Simulation summary

CaLaPS (R3m)
functional: r2SCAN+rVV10
distance to the next valence band: 0.00 eV

orthorhombic Cs$_{2}$LiAlSb$_{2}$ (cesium lithium aluminum antimonide) (Ibam)
functional: r2SCAN+rVV10
distance to the next valence band: 0.03 eV

rhombohedral Mg$_{3}$As$_{2}$ (magnesium arsenide) (R$\bar{3}$c)
functional: DFT-r2SCAN
distance to the next valence band: 0.41 eV

triclinic C$_{10}$H$_{9}$BrN$_{4}$S (P$\bar{1}$)
functional: r2SCAN+rVV10
distance to the next valence band: 0.06 eV

orthorhombic SrYCuSe$_{2}$S (Cmcm)
functional: DFT-r2SCAN
distance to the next valence band: 0.00 eV

Mg2HfTiN4 (P2/m)
functional: DFT-r2SCAN
distance to the next valence band: 0.00 eV

Hf2FePdSb2 (I-42d)
functional: DFT-r2SCAN
distance to the next valence band: 0.00 eV

orthorhombic SrLaAuTeSe$_{2}$ (Cmcm)
functional: r2SCAN+rVV10
distance to the next valence band: 0.13 eV